* titanium tin sulfide TiSnS₄ (Cm, monoclinic), sheet, 2 layers: PBE+D3(BJ) cleavage energy 0.40 J/m²
* In5NAs4 (R3m), (11-20) surface, 6.3 Å film: PBE calculated minimum direct energy gap 0.627 eV
* HfZrO4 (P-4m2), neutral Hf interstitial, 24-atom cell, from the pure elements: PET-OMat-S (machine-learned potential) formation energy E_f 3.72 eV
* hafnium niobium nitride HfNbN₂ (C2/m, monoclinic), (010) face, 7.7 Å film: PBE work function φ 3.96 eV
* (112̄0)-oriented GaAlNP surface (P3m1, trigonal), 3.5 Å film: HSE06 calculated E_g 3.31 eV
* NaBa₃SbO₆ (R3̄c, rhombohedral): LDA D_calc 6.135 g/cm3, average nearest-neighbor distance 2.223 Å, a-axis lattice constant 10.16 Å, c lattice constant 11.85 Å, avg. distance from Sb to its 6 NNs 2.019 Å
* Sc₂Sb₄Se₆Te₃ (P1, triclinic), neutral Se vacancy (site 5 of 6), 30-atom cell: LDA calculated largest energy gap near the Fermi level 0.309 eV, calculated ε(lowest unoccupied) − ε(highest occupied) 0.309 eV
* MgZnO2 (Cmmm): PBE+D3 cell volume per atom 12.6 Å^3/atom
* silica, (001) film, about 9 Å thick, with S for the outermost O: SCAN calculated E_g 3.26 eV
* In2GaAlN4 (Pm), neutral In-on-Ga antisite, 32-atom cell, from the pure elements: MACE-MPA-0 (machine-learned potential) formation energy E_f 1.31 eV
* barium hafnium oxide BaHfO₂ (R3m, rhombohedral): LDA density of states within about 0.2 eV of the Fermi energy 0.261 states/eV per atom, mean Fermi velocity ⟨v_F⟩ 2.016 10⁵ m/s
* LaYScAlO₆ (R3, rhombohedral): PBE K_0 154 GPa
* CsCl-type CaTl (Pm3̄m, cubic), Hf atom occupying a Ca lattice site, 12.5% Hf: WC (remark: doubtful) density of states within about 0.4 eV of the Fermi energy 0.580 states/eV per atom
* (112̄0)-oriented Al₂NP surface (P3m1, trigonal), 5.2 Å film: PBEsol γ_surf 0.81 J/m²
* Fe-Co compound Fe₂Co₃ (I4/mmm, tetragonal): PBEsol magnetic moment per atom 2.13 Bohr magnetons per atom
* (001)-oriented rock-salt cadmium selenide surface, 11.3 Å film: AM05 work function φ 4.98 eV
* Bi₂Sb₂SeS₃Te₂, neutral S vacancy (site 1 of 3) in a sheet, 20-atom cell: HSE06@PBE (remark: doubtful) ionization potential (IP) 5.23 eV
* magnesium cadmium telluride MgCd₂Te₃ (Cm, monoclinic): r²SCAN cell volume per atom 34.7 Å^3/atom
* KHgAs (P63/mmc), In substituting for Hg, 1 in 8: r2SCAN+D3(BJ) substitution energy 0.26 eV
* Cs2Na2TeS (P4mm), Sb substituting for S, 1 in 4: r²SCAN net spin magnetization integrated over the cell 1 μB, maximum site-projected spin moment 0.289 μB
* Mo2SSe3 (P3m1), Sb substituting for Se (site 3 of 3), 1 in 12: HSE06 (remark: doubtful) net spin magnetization integrated over the cell 0.499 μB, maximum site-projected spin moment 0.078 μB
* chalcopyrite magnesium silicon nitride, neutral N vacancy, 32-atom cell, from the pure elements: PET-OMat-S (machine-learned potential) formation energy E_f 4.37 eV
* hcp Cd (P63/mmc): PBEsol a-axis lattice constant 2.968 Å, c lattice constant 5.494 Å, D_calc 8.906 g/cm3, average nearest-neighbor distance 2.968 Å, avg. distance from Cd to its 12 NNs 3.103 Å [measured: a = 2.973, c = 5.618 Å (hcp, 300 K), density 8.64 g/cm³ (hcp, 293 K)]
* ordered In₀.₅Ga₀.₅P (P3m1, trigonal), neutral Ga on the In site (site 3 of 3), 36-atom cell: PBE mean radial shift ⟨Δr⟩ of the defect's first neighbours (negative if inward) -0.140 Å, displacement d_max of the most displaced host atom 0.151 Å
* cuprite-type Ag2O (Pn-3m), (111) surface, 8.0 Å film: LDA ionization potential (IP) 5.39 eV
* CuClBr (Cm), sheet, 2 layers: PBE+D3(BJ) average nearest-neighbor distance 2.332 Å, distance between the outermost atomic planes 8.580 Å, mean interlayer d-spacing 5.712 Å
* La2TiBiO6 (R3), Zr substituting for Ti, 1 in 4: PBEsol net spin magnetization integrated over the cell 4 μB, maximum site-projected spin moment 0.107 μB
* titanium hafnium sulfide TiHf₂S₆, sheet: PBEsol a-axis lattice constant 3.529 Å, unit-cell parameter b 9.299 Å, average nearest-neighbor distance 2.462 Å, distance between the outermost atomic planes 2.940 Å, avg. distance from Ti to its 6 NNs 2.432 Å
* (110)-oriented CsTlClI surface (P4mm, tetragonal), 3.4 Å film: HSE06@PBE calculated E_g 3.59 eV
* ordered MoSe₁.₇₅Te₀.₂₅ (P3m1, trigonal), neutral Se vacancy (site 5 of 7), 36-atom cell, from the pure elements: MACE-MPA-0+D3(BJ) (machine-learned potential) formation energy E_f 2.96 eV
* (112̄0)-oriented HgZnSeTe surface (P3m1, trigonal), 6.4 Å film: LDA γ_surf 0.31 J/m²
* (100)-oriented ordered Zr₀.₂₅Ti₀.₇₅O₂ surface (Cmmm, orthorhombic), 9.9 Å film: r2SCAN+rVV10 ionization potential (IP) 7.66 eV